Simulation summary

At the rev-vdW-DF2 level, solid Cr(C7H5N)2 (C7H5N has SMILES N#Cc1ccccc1) (molecular solid, P21/c, 4 f.u. per primitive cell) (remark: this method missed its lab check on differences between like compounds) shows a zero-point energy contribution to the sublimation enthalpy of -4.0 kJ mol⁻¹.

According to rev-vdW-DF2, solid Cr(C5H7O3)3 (C5H7O3 has SMILES COC(=O)C=C(C)[O-]) (hypothetical P-1 molecular crystal with 2 formula units in the primitive cell, packing taken from the Al analog) (remark: this method missed its lab check on differences between like compounds) has a zero-point energy contribution to the sublimation enthalpy of -5.9 kJ mol⁻¹.

According to rev-vdW-DF2, solid Re(C9H18N)O3 (C9H18N has SMILES CC1(C)CCCC(C)(C)[N-]1) (molecular crystal, space group Pnma, 4 formula units per primitive cell) (remark: this method missed its lab check on differences between like compounds) has a zero-point energy contribution to the sublimation enthalpy of -2.0 kJ mol⁻¹.

At the rev-vdW-DF2 level, the sublimation of 1/2 Yb2(C5H5)4(NH2)2(s) to YbC10H12N(g) (molecular crystal, space group I222) (remark: this method missed its lab check on differences between like compounds) shows a zero-point energy contribution to the sublimation enthalpy of -7.1 kJ mol⁻¹.

According to rev-vdW-DF2, solid Ba(C5Me5)2(thf)2 (molecular solid, C2/c, 4 f.u. per primitive cell) (remark: this method missed its lab check on differences between like compounds) has a zero-point energy contribution to the sublimation enthalpy of -5.9 kJ mol⁻¹.